First-principles data

Formula & Symmetry & System & Theory & Lattice constant a [Å] & Lattice constant b [Å] & Lattice constant c [Å] & Mean distance from the doped site to its 2 nearest neighbours [Å] & Change in volume per atom [%] \\
\hline
monoclinic CrF2 & P2_1/c & O substituting for F (O_F), under -1.2% of biaxial strain in the (100) plane, 4.17% O & DFT-PBEsol & 3.495 & 4.615 & 5.445 & 1.919 & -3.043 \\